Relaxed structures from a DFT study of interstitial O near the interface of orthorhombic Hf0.5Zr0.5O2(100) on amorphous Al2O3

They can include metastable forms and reference structures, such as a clean host or a free molecule. Learned potentials proposed many of the starting structures, and made any amorphous part.

A periodic cell (Al108Hf50O363Zr50, charge -2), relaxed in HSE06:
571
Lattice="11.3553 11.343 0 -11.2586 11.343 0 0 0 24.4208" pbc="T T T"
O -7.675 8.164 0.112
O 3.637 8.177 0.119
O -3.77 8.66 0.098
O 7.492 8.716 0.145
O -6.839 10.769 0.084
O 4.483 10.776 0.086
O -5.062 12.932 0.1
O 6.279 12.921 0.105
O -4.162 15.295 0.071
O 7.162 15.306 0.068
O 1.398 3.414 0.153
O -2.673 6.099 0.173
O 1.404 14.717 0.162
O -6.563 15.836 0.239
O 4.752 15.824 0.224
O -2.672 17.448 0.16
O -1.239 10.072 0.395
O 10.108 10.13 0.41
O -0.168 6.466 0.515
O -9.491 11.024 0.526
O 1.806 10.99 0.509
O -2.305 13.528 0.466
O 9.012 13.536 0.466
O -0.135 17.677 0.546
Zr -4.914 11.104 0.944
Zr 6.425 11.084 0.944
Zr 4.193 17.716 1.046
Zr 4.154 6.388 1.06
Zr -9.342 13.01 1.128
Zr 1.954 12.974 1.132
Zr -2.386 15.603 1.13
Zr -0.204 19.586 1.074
Zr -2.436 4.251 1.155
Zr -0.206 8.317 1.237
Hf 1.083 5.079 1.415
Hf -8.098 9.717 1.443
Hf 1.145 16.368 1.435
Hf -3.757 7.207 1.501
Hf 3.249 9.736 1.459
Hf -1.404 11.966 1.543
Hf -5.712 14.385 1.473
Hf 5.592 14.375 1.462
Hf -3.71 18.564 1.513
Hf 9.927 11.978 1.553
O -7.479 13.175 1.804
O 3.823 13.168 1.791
O -3.163 10.961 1.951
O 8.155 10.983 1.957
O 1.527 19.908 2.009
O -0.649 4.059 2.067
O 1.541 8.619 2.071
O -0.615 15.331 2.053
O -5.385 6.187 2.233
O 5.928 6.196 2.247
O -1.863 7.925 2.417
O -1.781 19.287 2.396
O 0.427 1.171 2.481
O 2.8 5.66 2.522
O -6.24 10.216 2.45
O 5.089 10.219 2.459
O 0.455 12.478 2.482
O 2.868 16.969 2.518
O -3.946 14.764 2.57
O 7.355 14.76 2.559
O -7.481 8.011 2.727
O 3.856 8.015 2.738
O -5.211 12.566 2.713
O 6.097 12.567 2.717
O 1.633 3.423 2.781
O -2.943 5.673 2.797
O 1.677 14.726 2.797
O -2.882 17.024 2.788
O -0.764 10.295 2.876
O -0.741 21.723 2.912
O 0.382 6.434 3.088
O -4.217 8.558 3.085
O 7.106 8.559 3.102
O -8.668 10.931 3.112
O 2.647 10.96 3.109
O 0.443 17.675 3.123
O -1.869 13.11 3.208
O 9.446 13.16 3.199
O -6.373 15.308 3.213
O 4.935 15.29 3.209
Zr -2.526 9.659 3.7
Zr 8.802 9.669 3.712
Zr -6.923 11.974 3.72
Zr 4.394 11.985 3.728
Zr -0.152 2.905 3.777
Zr 2.115 7.442 3.79
Zr -0.12 14.233 3.779
Zr 2.129 18.773 3.761
Zr -4.721 5.133 3.861
Zr -4.657 16.48 3.865
Hf 3.08 4.096 4.116
Hf -1.422 6.381 4.076
Hf -5.995 8.655 4.074
Hf 5.334 8.659 4.091
Hf -10.508 10.907 4.1
Hf 0.798 10.904 4.102
Hf -3.701 13.193 4.084
Hf 7.613 13.194 4.076
Hf 3.13 15.436 4.117
Hf -1.363 17.72 4.071
O -3.569 11.127 4.627
O 7.745 11.132 4.634
O -8.064 13.374 4.619
O 3.253 13.374 4.638
O 0.992 20.211 4.624
O -1.275 4.358 4.663
O -5.848 6.63 4.691
O 5.463 6.628 4.707
O 0.962 8.875 4.65
O -1.24 15.687 4.661
O 0.157 1.297 5.115
O 2.423 5.84 5.118
O -2.082 8.117 5.082
O -6.606 10.399 5.106
O 4.699 10.402 5.113
O 0.207 12.636 5.124
O 2.472 17.182 5.1
O -2.034 19.455 5.071
O -4.317 14.888 5.185
O 6.998 14.886 5.174
O 1.33 3.559 5.409
O -3.197 5.84 5.375
O -7.745 8.137 5.37
O 3.569 8.136 5.385
O -5.44 12.645 5.381
O 5.871 12.647 5.388
O 1.381 14.895 5.42
O -3.15 17.181 5.371
O -0.907 10.383 5.457
O -0.861 21.718 5.466
O -0.164 6.592 5.802
O -4.669 8.873 5.781
O 6.638 8.88 5.794
O -9.199 11.107 5.821
O 2.106 11.108 5.828
O -2.403 13.386 5.823
O 8.911 13.39 5.817
O -6.903 15.655 5.838
O 4.417 15.659 5.825
O -0.12 17.932 5.803
Zr -2.55 4.094 6.409
Zr 4.234 6.376 6.412
Zr -0.291 8.646 6.412
Zr -4.788 10.906 6.391
Zr 6.516 10.912 6.402
Zr -9.301 13.137 6.405
Zr 2.007 13.139 6.417
Zr -2.505 15.438 6.416
Zr 4.28 17.726 6.398
Zr -0.243 19.98 6.409
Hf 0.969 5.158 6.726
Hf -3.54 7.436 6.709
Hf -8.04 9.709 6.735
Hf 3.265 9.714 6.75
Hf -1.268 11.976 6.738
Hf 10.032 11.969 6.73
Hf 5.545 14.231 6.749
Hf 1.018 16.502 6.718
Hf -3.489 18.776 6.707
Hf -5.76 14.226 6.751
O -5.216 6.28 7.24
O -0.718 4.008 7.303
O 6.083 6.279 7.252
O 1.541 8.609 7.3
O -2.984 10.851 7.312
O 8.312 10.856 7.323
O -7.474 13.079 7.302
O 3.828 13.09 7.319
O -0.677 15.354 7.308
O 1.591 19.963 7.282
O 0.46 1.128 7.711
O 2.735 5.69 7.702
O 0.515 12.478 7.736
O 7.315 14.769 7.734
O 2.778 17.039 7.655
O -1.733 19.309 7.73
O -1.773 7.969 7.755
O -6.25 10.225 7.783
O 5.051 10.23 7.798
O -3.992 14.771 7.755
O -2.846 5.687 7.984
O -7.391 7.973 7.991
O 3.903 7.977 8.004
O -5.113 12.513 8.046
O -2.807 17.03 7.972
O 1.62 3.407 8.057
O -0.653 10.227 8.052
O 6.185 12.517 8.059
O 1.657 14.766 8.088
O -0.618 21.561 8.05
O 0.391 6.322 8.442
O 7.168 8.537 8.438
O -4.122 8.551 8.432
O 0.447 17.651 8.443
O -8.607 10.827 8.492
O 2.695 10.833 8.503
O -1.841 13.134 8.489
O 9.464 13.138 8.477
O -6.353 15.342 8.485
O 4.957 15.352 8.482
Zr -0.181 2.866 9.05
Zr -4.66 5.166 9.004
Zr 2.129 7.403 9.011
Zr -4.62 16.516 9.011
Zr 2.192 18.736 9.003
Zr -2.451 9.73 9.087
Zr 8.855 9.71 9.094
Zr -6.861 11.932 9.053
Zr 4.436 11.945 9.074
Zr -0.144 14.246 9.075
Hf -10.466 10.792 9.307
Hf 0.836 10.853 9.325
Hf -1.357 17.718 9.347
Hf 3.113 4.007 9.377
Hf -1.409 6.402 9.355
Hf -5.903 8.592 9.403
Hf 5.397 8.588 9.412
Hf -3.639 13.198 9.429
Hf 7.674 13.19 9.425
Hf 3.166 15.353 9.393
O 5.377 6.548 9.818
O -5.859 6.566 9.817
O 0.955 8.838 9.928
O 1 20.147 9.905
O -1.191 4.382 10.004
O -3.584 11.176 9.974
O 7.734 11.179 9.991
O -8.04 13.32 9.951
O 3.238 13.326 9.965
O -1.232 15.693 9.999
O 2.453 5.743 10.231
O 2.653 17.129 10.165
O 0.23 1.191 10.266
O 0.261 12.589 10.3
O -4.232 14.942 10.334
O 7.148 14.948 10.305
O -1.937 19.442 10.342
O -1.987 8.135 10.408
O -3.204 5.893 10.548
O 4.751 10.347 10.513
O -6.54 10.35 10.499
O -3.197 17.241 10.523
O -0.983 10.465 10.648
O 1.323 3.481 10.72
O -7.729 8.086 10.652
O 3.529 8.078 10.661
O 10.315 10.429 10.658
O -5.507 12.697 10.726
O 5.799 12.711 10.744
O 1.358 14.919 10.825
O -4.496 8.908 10.997
O 6.804 8.918 10.998
O -0.169 6.633 11.169
O -9.176 10.926 11.192
O 2.109 10.97 11.209
O -2.387 13.348 11.184
O 8.966 13.361 11.171
O -6.898 15.586 11.235
O 4.484 15.573 11.218
O -0.13 17.925 11.165
Zr -9.397 12.894 11.526
Zr 4.098 6.293 11.635
Zr 1.89 12.972 11.565
Zr 4.186 17.618 11.608
Zr -2.671 4.155 11.652
Zr -0.242 8.779 11.65
Zr -4.794 10.861 11.708
Zr 6.529 10.874 11.72
Zr -2.665 15.509 11.656
Zr -0.206 20.071 11.675
Hf 0.796 5.063 11.873
Hf -3.419 7.419 11.96
Hf -3.368 18.772 11.951
Hf -7.911 9.529 12.124
Hf 3.384 9.565 12.111
Hf 0.751 16.446 12.137
Hf 10.031 11.92 12.217
Hf -1.273 11.972 12.229
Hf -5.956 14.064 12.234
O -5.375 6.848 12.332
O 5.88 6.863 12.322
Hf 5.342 14.07 12.285
O -0.846 4.134 12.655
O 2.343 5.932 12.727
O -2.88 10.681 12.727
O -0.883 15.395 12.725
O 2.505 17.188 12.694
O 1.586 19.873 12.741
O 1.501 8.551 12.786
O 8.412 10.704 12.765
O -7.866 13.31 12.769
O 3.443 13.342 12.781
O 0.377 1.641 12.923
O 0.41 12.982 12.968
O -4.172 14.683 12.954
O 7.151 14.719 12.959
O -1.679 19.539 12.962
O -2.984 5.703 13.1
O -1.627 8.09 13.121
O -0.201 10.352 13.129
O -2.988 17.039 13.056
O -0.128 21.69 13.132
O -6.087 9.768 13.168
O 5.203 9.8 13.185
O -5.204 12.234 13.225
O 6.141 12.248 13.24
O -7.484 7.708 13.416
O 3.8 7.715 13.421
O -3.907 8.241 13.841
O -1.876 1.984 13.913
Al -0.34 2.985 13.939
O 1.363 3.871 13.92
Al -5.674 7.801 13.878
Al 5.609 7.785 13.891
O 7.368 8.188 13.864
O -8.439 10.402 13.929
O 2.868 10.44 13.903
Al 2.106 7.169 14.041
O -1.85 13.266 13.97
Al -0.305 14.309 14.041
O 1.397 15.174 14.037
Al 2.169 18.439 13.995
Al 8.717 9.384 14.089
Al -2.649 9.508 14.092
O -6.865 15.123 14.145
O 0.388 17.633 14.098
Al 2.871 2.886 14.198
Al 1.197 9.918 14.198
Al 2.927 14.238 14.247
O 4.458 15.133 14.169
Al 1.242 21.211 14.201
Al -3.363 14.059 14.372
Al 7.961 14.063 14.361
O 0.306 6.382 14.464
Al -3.637 5.739 14.741
Al -1.14 7.355 14.728
Al -3.573 17.147 14.717
O -5.387 6.077 14.779
O 5.905 6.074 14.771
Al 6.497 11.612 14.841
Al -4.914 11.649 14.856
Al 4.215 9.959 15.004
Al -7.134 9.875 15.05
Al 4.465 5.162 15.197
Al 4.49 16.54 15.207
O 1.574 19.701 15.243
O 1.583 8.426 15.287
O -3.56 10.542 15.275
O 7.822 10.48 15.275
O 2.797 17.196 15.323
Al -0.744 18.513 15.264
O -3.234 4.132 15.421
Al 0.958 4.973 15.395
O 2.751 5.819 15.35
O -1.293 9.048 15.406
O -3.206 15.504 15.376
O -1.166 20.304 15.423
O -6.02 8.5 15.491
O 5.235 8.516 15.49
O -4.307 13.14 15.497
O 7.096 13.098 15.495
O 2.518 13.256 15.526
O -0.51 3.879 15.582
O 0.765 10.953 15.649
O -8.933 13.418 15.556
O -0.489 15.217 15.641
Al 1.007 16.382 15.616
O -2.383 6.587 15.73
O -10.525 10.931 15.657
O -6.294 11.264 15.827
O 5.117 11.28 15.831
O -2.383 17.951 15.776
O 3.223 9.963 16.523
Al -9.606 12.209 16.506
Al 1.757 12.17 16.536
Al -1.944 3.984 16.649
O -8.102 9.793 16.568
Al -0.308 9.954 16.592
Al -1.952 15.367 16.638
O 0.159 17.743 16.564
Al -0.233 21.266 16.609
O 4.422 4.872 16.948
Al 2.205 8.65 16.944
Al 2.2 19.808 16.938
Al -5.18 8.123 16.998
Al 6.087 8.145 16.991
Al -3.108 10.3 16.964
Al 8.222 10.272 16.974
O 4.56 16.21 16.953
O 1.157 5.234 17.216
Al -3.954 13.319 17.189
Al 7.401 13.292 17.188
O -2.206 13.679 17.245
O -2.209 2.316 17.269
O -3.445 8.621 17.331
O -4.626 6.444 17.418
O 7.823 8.617 17.36
O -1.502 10.913 17.437
O 9.825 10.884 17.448
O 1.545 16.047 17.41
O -4.687 17.804 17.409
Al 2.912 5.664 17.468
Al -7.002 10.913 17.512
Al 4.357 10.982 17.509
Al -2.743 6.873 17.666
Al 3.07 16.854 17.652
Al -2.794 18.194 17.695
O 0.481 1.368 17.756
O 3.072 7.386 17.767
O 0.706 9.164 17.813
O -3.959 11.631 17.767
O 7.369 11.61 17.781
O -8.485 11.91 17.847
O 0.551 12.692 17.755
O 3.168 18.615 17.779
O 0.708 20.393 17.819
O -5.953 9.384 17.938
O 5.32 9.399 17.943
O 2.862 11.949 17.915
O 6.523 14.524 17.895
O -4.839 14.552 17.888
Al -5.333 16.188 17.899
Al 6.057 16.17 17.895
O -2.321 5.067 17.988
O -2.43 16.396 17.979
Al -1.132 12.579 18.134
Al -1.183 1.19 18.188
O -0.981 7.145 18.265
Al 0.291 17.166 18.315
Al 0.213 5.849 18.593
O -1.144 18.38 18.628
O -6.21 11.609 19.003
O 5.123 11.588 19.049
Al -9.609 12.4 19.175
Al 1.695 12.41 19.206
O 3.082 5.341 19.293
Al 0.04 8.337 19.315
O 1.272 18.262 19.384
Al 0.059 19.567 19.358
O 1.204 6.996 19.491
Al -4.367 11.445 19.481
Al 6.958 11.426 19.499
O 3.291 16.685 19.453
Al -6.305 9.197 19.624
Al 4.99 9.226 19.634
O -0.395 16.037 19.62
O 1.677 2.82 19.744
O -3.315 6.801 19.727
O -1.084 13.417 19.732
O -5.456 16.256 19.669
O 5.976 16.259 19.66
O -3.457 18.175 19.687
O -1.11 2.077 19.765
O -0.455 4.716 19.764
Al 3.036 7.249 19.755
O -8.087 9.168 19.834
O 3.207 9.205 19.841
O 1.735 14.143 19.811
Al 3.097 18.555 19.768
O -6.296 7.469 19.888
O 4.934 7.48 19.888
Al -2.144 16.53 19.876
Al -2.265 5.13 19.958
O -10.767 11.165 19.998
O 0.531 11.171 20.016
O -1.473 8.903 20.146
O -2.538 11.493 20.094
O 8.806 11.505 20.072
Al 3.049 3.874 20.238
O -1.436 20.311 20.159
O -3.164 3.68 20.325
Al -4.99 6.442 20.346
O -4.452 13.007 20.319
O -6.822 14.163 20.346
Al 0.108 14.545 20.349
O -3.104 15.099 20.347
Al 3.093 15.197 20.313
Al 0.079 3.18 20.394
Al 6.206 6.423 20.367
O -4.904 10.013 20.368
O 6.442 9.979 20.398
Al -6.824 12.409 20.435
O 6.854 12.961 20.377
O 4.505 14.164 20.367
O -8.495 11.858 20.501
O 2.813 11.867 20.549
Al 4.486 12.411 20.459
Al -4.975 14.732 20.483
Al 6.336 14.708 20.494
Al -2.67 13.333 20.621
Al 8.647 13.302 20.643
Al -9.258 10.199 20.735
Al -1.083 10.602 20.671
Al 10.256 10.615 20.68
Al 2.048 10.225 20.766
Al -2.469 19.069 20.881
O 0.829 8.918 20.986
O 0.874 20.207 20.962
Al -2.397 7.692 21.146
O -1.888 17.505 21.497
O -1.976 5.987 21.566
O 3.042 7.168 21.82
O 3.078 18.505 21.82
O 2.507 4.298 21.93
O -3.565 8.701 22.038
O -6.25 11.647 21.963
O 5.038 11.64 21.985
O 2.525 15.629 21.979
O 0.21 2.762 22.11
O -4.881 6.241 22.084
O 7.869 8.62 22.092
Al -4.995 10.289 22.115
Al 6.297 10.328 22.138
O 0.209 14.113 22.087
O -4.879 17.578 22.094
O -5.026 14.858 22.299
O 6.31 14.852 22.304
Al 0.269 8.11 22.425
O -8.507 10.094 22.395
O 2.8 10.065 22.427
O -1.025 10.547 22.424
O 10.343 10.503 22.429
O -2.549 13.385 22.394
O 8.802 13.394 22.406
O 0.471 6.353 22.455
O 0.497 17.733 22.471
Al 0.282 19.495 22.451
O -6.013 8.882 22.564
O 5.341 8.875 22.56
Al 2.13 5.902 22.651
Al 2.15 17.251 22.659
Al -7.722 8.545 22.804
Al 3.63 8.536 22.808
Al 1.786 2.982 22.905
O -1.444 7.975 22.904
Al 1.778 14.302 22.906
Al -4.717 7.769 23.11
Al 6.637 7.759 23.122
Al -7.621 11.483 23.093
Al 3.66 11.476 23.111
Al -1.246 6.001 23.297
Al -1.221 17.381 23.293
O -1.286 19.333 23.341
Al -1.116 2.481 23.417
Al -2.471 9.569 23.412
O -3.897 10.852 23.408
O 7.448 10.851 23.379
O -8.532 12.947 23.378
O 2.74 12.933 23.381
Al -3.965 13.831 23.411
Al -1.106 13.817 23.395
Al 7.38 13.832 23.43
Al -5.212 16.314 23.424
Al 6.111 16.314 23.414
Al 8.868 9.547 23.453
O -1.293 15.577 23.723
O -1.266 4.228 23.781
O 0.798 8.94 23.849
Al 0.221 10.675 23.827
O 0.965 20.329 23.815
Al 0.322 22.041 23.845
O -0.16 1.12 24.23
O -0.144 12.438 24.222
O -5.378 6.672 24.337
O 5.935 6.685 24.349
O 2.432 5.841 24.378
O 2.466 17.164 24.387
